Computed values

F-adsorbed Nb(110) (θ = 19.6 F/nm², initially adsorbate-free surface) (simulation cell with a 0.92 nm² cross-section parallel to the surface) was studied in r²SCAN+rVV10 (remark: a rebuilt layer, which a real surface needn't reach; from a provisional projection), where its pre-modification mean ICOHP of the Nb-Nb back bonds that survive, at surface Nb that becomes bonded to 3 added F equals -2.13 eV and its mean ICOHP of the intact Nb–Nb back bonds after modification, for surface Nb bonded to 3 added F equals -1.79 eV.